Simulation summary

- amorphous indium gallium zinc oxide with an atomic ratio of In:Ga:Zn = 1:3:2, O atom (neighbours Ga at 1.85 Å (which has 4 O), Ga at 1.90 Å (4 O), Zn at 1.92 Å (4 O); 2.28 Å from the defect) at an O vacancy (charge 0; the missing O was bonded to 1 In, 1 Ga and 2 Zn; nearest metals In at 1.5 Å, Zn at 1.8 Å, Ga at 2.0 Å, Zn at 2.5 Å and Ga at 3.6 Å): LAK with a full core hole on r²SCAN geometries (remark: such values missed their lab check; a learned potential made the glass) shift of the onset of the O K-edge absorption (relative to the same atom without the defect) -0.12 eV, shift of the centroid of the O K-edge absorption (relative to the same atom without the defect) -0.20 eV
- amorphous ternary oxide containing indium and zinc in a mole ratio of 1 to 1, O atom (neighbours Zn at 1.93 Å (which has 4 O), Zn at 1.95 Å (4 O), Zn at 2.17 Å (4 O), In at 2.20 Å (5 O); 2.61 Å from the defect) at an O vacancy (charge +2; the missing O was bonded to 1 In and 3 Zn; nearest metals In at 1.9 Å, Zn at 2.2 Å, Zn at 2.6 Å, Zn at 3.0 Å and Zn at 3.3 Å): r²SCAN with a full core hole (remark: such values missed their lab check; a learned potential made the glass; includes a lasting rearrangement of the glass) shift of the onset of the O K-edge absorption (relative to the same atom without the defect) 0.41 eV, shift of the centroid of the O K-edge absorption (relative to the same atom without the defect) 0.11 eV
- amorphous indium gallium zinc oxide with an atomic ratio of In:Ga:Zn = 2:1:1, O atom (of a hydroxyl; neighbours Zn at 2.06 Å (which has 4 O), In at 2.23 Å (5 O), In at 2.42 Å (6 O); H at 0.978 Å; 0.98 Å from the defect) at interstitial H (charge +1; as a hydroxyl; nearest metals Zn at 2.5 Å, In at 2.7 Å, In at 2.8 Å, In at 3.2 Å and In at 3.2 Å): LAK with a full core hole on r²SCAN geometries (remark: such values missed their lab check; a learned potential made the glass) shift of the onset of the O K-edge absorption (relative to the same atom without the defect) 1.97 eV, shift of the centroid of the O K-edge absorption (relative to the same atom without the defect) 0.97 eV
- amorphous ternary oxide containing gallium and zinc in a mole ratio of 2 to 1, O atom (neighbours Ga at 1.84 Å (which has 3 O), Zn at 1.86 Å (3 O), Zn at 1.93 Å (4 O); 2.34 Å from the defect) at an O vacancy (charge 0; the missing O was bonded to 2 Ga and 1 Zn; nearest metals Ga at 1.5 Å, Ga at 1.6 Å, Zn at 2.4 Å, Zn at 3.1 Å and Ga at 3.2 Å): r²SCAN with a full core hole (remark: such values missed their lab check; a learned potential made the glass) shift of the onset of the O K-edge absorption (relative to the same atom without the defect) -0.12 eV, shift of the centroid of the O K-edge absorption (relative to the same atom without the defect) -0.01 eV
- amorphous In-Ga-Zn oxide (In:Ga:Zn = 2:1:3), O atom (neighbours Zn at 2.08 Å (which has 4 O), In at 2.11 Å (4 O), In at 2.11 Å (5 O), In at 2.35 Å (6 O); 1.98 Å from the defect) at an O vacancy (charge +2; the missing O was bonded to 2 In and 2 Zn; nearest metals Zn at 2.1 Å, In at 2.3 Å, In at 2.3 Å, Zn at 2.4 Å and Zn at 3.5 Å): r²SCAN with a full core hole (remark: such values missed their lab check; a learned potential made the glass) shift of the onset of the O K-edge absorption (relative to the same atom without the defect) -0.31 eV, shift of the centroid of the O K-edge absorption (relative to the same atom without the defect) -0.02 eV
- amorphous ternary oxide containing indium and gallium in a mole ratio of 2 to 1, O atom (of a hydroxyl; neighbours In at 2.09 Å (which has 7 O), In at 2.19 Å (6 O), In at 2.36 Å (6 O); H at 1.006 Å; 1.01 Å from the defect) at interstitial H (charge +1; as a hydroxyl; nearest metals In at 2.3 Å, In at 2.5 Å, In at 2.8 Å, In at 2.8 Å and In at 2.8 Å): r²SCAN with half a core hole (remark: such values missed their lab check; a learned potential made the glass) shift of the onset of the O K-edge absorption (relative to the same atom without the defect) 2.18 eV, shift of the centroid of the O K-edge absorption (relative to the same atom without the defect) 1.95 eV
- amorphous InGaZnO4 of low density (5.53 g/cm³), O atom (neighbours Ga at 1.87 Å (which has 4 O), Zn at 1.89 Å (4 O), In at 2.06 Å (5 O); 3.23 Å from the defect) at an O vacancy (charge 0; the missing O was bonded to 1 Ga and 3 Zn; nearest metals Zn at 1.7 Å, Ga at 1.8 Å, Zn at 2.2 Å, Zn at 3.3 Å and Zn at 3.5 Å): r²SCAN with half a core hole (remark: such values missed their lab check; a learned potential made the glass) shift of the onset of the O K-edge absorption (relative to the same atom without the defect) -0.86 eV, shift of the centroid of the O K-edge absorption (relative to the same atom without the defect) 0.11 eV
- amorphous ternary oxide containing indium and zinc in a mole ratio of 1 to 2, O atom (neighbours Zn at 1.92 Å (which has 3 O), Zn at 1.96 Å (4 O), Zn at 2.03 Å (4 O), Zn at 2.06 Å (5 O); 2.75 Å from the defect) at an O vacancy (charge +2; the missing O was bonded to 1 In and 3 Zn; nearest metals In at 2.3 Å, Zn at 2.4 Å, Zn at 2.5 Å, Zn at 2.7 Å and Zn at 3.3 Å): LAK with a full core hole on r²SCAN geometries (remark: such values missed their lab check; a learned potential made the glass) shift of the onset of the O K-edge absorption (relative to the same atom without the defect) -0.26 eV, shift of the centroid of the O K-edge absorption (relative to the same atom without the defect) -0.15 eV